Computed values

Task: estimate the r2SCAN result for Zr13N15 (C2/m).
Answer: bulk modulus 194 GPa

Task: estimate the r2SCAN result for Fe4MoSb4 (I4/m).
Answer: bulk modulus 66 GPa